DFT results

Within r2SCAN+rVV10, Fr2PuCl6 in P-3m1, trigonal is found to have a m(Pu) of 3.86 μ_B.